{"compound": "In₂CdO₄", "space_group": "R3m", "method": "LDA", "calculated energy gap [eV]": 0.3}
{"compound": "lithium niobate-type TiMgO₃", "system": "+2% (0001) biaxial strain", "method": "rigid-ion Morse (force field)", "E(ε) − E(0) [meV atom⁻¹]": 9.502, "average in-plane stress (tensile positive) [GPa]": 7.240}
{"compound": "TaMoTiC₃", "space_group": "P3m1", "system": "under an applied pressure of 4 GPa", "method": "PET-OMat-S (machine-learned potential)", "cell volume per atom [Å^3/atom]": 10}
{"compound": "ordered Zn₀.₄Hg₀.₆Te", "space_group": "I4̄m2", "system": "at the lattice parameters of Cd₂Hg₃Te₅", "method": "PBEsol", "Voigt–Reuss–Hill shear modulus [GPa]": 16.66, "Hill Young's modulus EH [GPa]": 42.04, "elastic stiffness constant C11 [GPa]": 54.99, "elastic stiffness constant C12 [GPa]": 11.35, "elastic stiffness constant C13 [GPa]": 22.31, "elastic stiffness constant C33 [GPa]": 43.08}
{"compound": "ordered Hg₀.₆Cd₀.₄S", "space_group": "R3m", "method": "rev-vdW-DF2", "cell volume per atom [Å^3/atom]": 24}
{"compound": "SnPbS₂", "space_group": "Amm2", "system": "+0.5% (001) biaxial strain", "method": "RS-DDH", "calculated energy gap [eV]": 1.0, "lab value": "unstrained SnPbS2 (Pnma): optical gap = 1.05 eV"}
{"compound": "HfZn₄GeO₈", "space_group": "C2/m", "method": "SevenNet-l3i5+D3(BJ) (machine-learned potential)", "frequency of the lowest Γ-point optical mode (negative values denote imaginary frequencies) [1/cm]": 50.28}
{"compound": "ZnMg₅Se₃Te₃", "space_group": "P3m1", "method": "r2SCAN", "cell volume per atom [Å^3/atom]": 29}